r2SCAN+rVV10 predicts that a surface Mo atom (bonded to 2 N; 0.4 Å below the surface's top heavy atom; one of 8 alike) of beta-Mo2N (001) (clean surface) has a molybdenum–nitrogen bond length of 2.16 Å.